GW (G0W0@PBEsol) run on ZrSeTe [I212121] finished: calculated min. direct gap = 2.455 eV
r²SCAN run on monoclinic V4CuAgGa2 [Pm] finished: electronic DOS in a window of about ±0.2 eV centered on the Fermi energy = 0.575 states/eV per atom
r²SCAN run on InSbSe2 [P4/mmm] finished: volume = 26 Å³/atom
MACE-MPA-0+D3(BJ) (machine-learned potential) run on monoclinic In2Sc3GaN6 [Pm] finished: bulk elastic modulus = 192 GPa
TASK run on CsRb3Mn2Sb4 [Amm2] (remark: doubtful) finished: electronic DOS in a window of about ±0.2 eV centered on the Fermi energy = 0.452 states/eV per atom
PBEsol run on trigonal AuNiIn2 [P3m1] finished: volume = 19 Å³/atom
PBEsol run on Sr2Mg2ZnHg3Si4 [Cm], on the lattice of Sr2Mg2ZnCu3Si4 finished: bulk elastic modulus = 110 GPa
r2SCAN-L run on rhombohedral zinc aluminum selenide [R-3m], +2% equibiaxial strain in (0001) finished: conduction-band effective mass = 0.19 m_e
r²SCAN run on V3Co2Pt [P4/mmm] finished: ρ = 10.46 g/cm3, ⟨d_NN⟩ = 2.528 angstrom, a-axis lattice constant = 2.623 angstrom, lattice constant c = 10.75 angstrom, avg. NN distance at the Co site (12 neighbors) = 2.547 angstrom
HSE03 run on hexagonal MgHf2B6 [P6/mmm], with the lattice vectors of MgNb2B6 finished: calculated band gap = 0.0 eV
vdW-DF-cx run on tetragonal NbCoSe2 [P-4m2], +3.6% equibiaxial strain in (001) finished: magnetic moment = 0.1 μB/atom
HSE06 run on monoclinic MgSn3PbSe5 [Cm], +0.5% [001] uniaxial strain finished: volume = 27 Å³/atom
r²SCAN run on rhombohedral KNdO2 [R-3m] finished: volume = 17 Å³/atom
SCAN run on trigonal BaAl2Mn2O8 [P-3] finished: magnetic moment = 0.5 μB/atom
PBEsol+SOC run on rhombohedral GdKSe2 [R-3m] finished: magnetic moment = 1.7 μB/atom
r²SCAN run on tetragonal Ti2Rh [I4/mmm], -3% [001] uniaxial strain finished: calculated band gap = 0.0 eV [measured: unstrained Ti2Rh (phase not stated): band gap = 0 eV (a metal, no gap)]